Compound, Symmetry, Case, Functional, Remark, Result
In3Ga2AlP6, "Cm, no. 8", "+2% uniaxial strain along [100], other dimensions held", GFN1-xTB (tight binding), -, "energy relative to the unstrained structure 3.781 meV atom⁻¹; uniaxial stress (+ tensile, − compressive) 2.495 GPa"
HfSnO4, Cmmm, "+2.4% uniaxial strain along [100], other dimensions held", optB88-vdW, -, "energy relative to the unstrained structure 7.791 meV atom⁻¹; uniaxial stress (+ tensile, − compressive) 7.967 GPa"
Zr2NbN3, "I4/mmm, no. 139", +0.5% uniaxial strain along [001], SevenNet-0 (machine-learned potential), -, "energy relative to the unstrained structure 0.353 meV atom⁻¹; uniaxial stress (+ tensile, − compressive) 1.906 GPa"
Cu2NiSn, "Cmcm, no. 63", "+1% biaxial strain in the (001) plane, other dimensions held", PET-OMat-S (machine-learned potential), -, energy relative to the unstrained structure 2.172 meV atom⁻¹; mean biaxial stress (tension positive) 2.438 GPa
SnNCl, "P3m1, no. 156", "-3% uniaxial strain along [1-100], other dimensions held", PBE+D3, -, "energy relative to the unstrained structure 9.331 meV atom⁻¹; uniaxial stress (+ tensile, − compressive) -5.680 GPa"
CrTi6C4Al, "P-6m2, no. 187", "+1% biaxial strain in the (0001) plane, other dimensions held", MACE-MPA-0 (machine-learned potential), -, energy relative to the unstrained structure 3.449 meV atom⁻¹; mean biaxial stress (tension positive) 4.298 GPa
NbTi3O8, "Pmm2, no. 25", +2.4% biaxial strain in the (010) plane, PBE, -, energy relative to the unstrained structure 10.93 meV atom⁻¹; mean biaxial stress (tension positive) 4.196 GPa
HfTiV2O8, Cmm2, "+2.4% uniaxial strain along [100], other dimensions held", PBE, doubtful, energy relative to the unstrained structure 7.549 meV atom⁻¹
SnPtCo2O4, "C2/m, no. 12", "+1.6% biaxial strain in the (001) plane, other dimensions held", PBEsol, doubtful, energy relative to the unstrained structure 7.935 meV atom⁻¹
ordered Zr0.5Ti0.5Si, "Pmc21, no. 26", +0.5% uniaxial strain along [001], PET-OMAD-S (machine-learned potential), -, "energy relative to the unstrained structure 0.215 meV atom⁻¹; uniaxial stress (+ tensile, − compressive) 0.807 GPa"
Ta4WVC6, "P3m1, no. 156", -1.2% biaxial strain in the (0001) plane, PET-MAD-S 1.6 (machine-learned potential), -, energy relative to the unstrained structure 4.052 meV atom⁻¹; mean biaxial stress (tension positive) -5.026 GPa
KLaSn2O6, P4/mmm, "+3% biaxial strain in the (001) plane, other dimensions held", r2SCAN, -, energy relative to the unstrained structure 25.89 meV atom⁻¹; mean biaxial stress (tension positive) 9.916 GPa
ordered Al0.5Ga0.5N, "P4/mmm, no. 123", -0.5% uniaxial strain along [110], PET-OMat-S+D3(BJ) (machine-learned potential), -, "energy relative to the unstrained structure 0.200 meV atom⁻¹; uniaxial stress (+ tensile, − compressive) -1.467 GPa"
TiO2, "P6222, no. 180", "-4.5% biaxial strain in the (11-20) plane, other dimensions held", SevenNet-0 (machine-learned potential), -, energy relative to the unstrained structure 41.69 meV atom⁻¹; mean biaxial stress (tension positive) -7.811 GPa
Cs3TiF7, "P4/mbm, no. 127", +1.2% biaxial strain in the (001) plane, PBE, -, energy relative to the unstrained structure 0.444 meV atom⁻¹; mean biaxial stress (tension positive) 0.276 GPa
ordered CdS0.5Se0.5, "Cm, no. 8", +1.5% shear strain between [100] and [010], Stillinger-Weber (force field), -, energy relative to the unstrained structure 0.622 meV atom⁻¹; shearing stress (τ) 0.506 GPa